First-principles data

| formula | symmetry | case | method | result |
|---|---|---|---|---|
| intermetallic Hf2Au8Zn | Immm | - | PET-OMat-S (machine-learned potential) | shear modulus (Hill average) 26.85 GPa; Young's modulus (Hill average) 75.38 GPa; Poisson's ratio (Hill average) 0.404; longitudinal speed of sound in a polycrystal 3.186 km/s; transverse speed of sound in a polycrystal 1.281 km/s; elastic Debye temperature 163.5 K |
| Cs2SnBrI3 | Immm | - | DFT (LDA) | computed widest gap near the Fermi level 0.979 eV; computed gap between filled and empty levels 0.979 eV |
| zirconium telluride (Zr7Te) | Fm-3m | neutral vacancy on the Te sublattice, 32-atom cell | DFT (r2SCAN) | density of states within about 0.4 eV of the Fermi level 1.229 states/eV per atom |
| hafnium tungsten titanium telluride (Hf2WTiTe8) | C2/m | - | rev-vdW-DF2 | formation energy -0.53 eV/atom |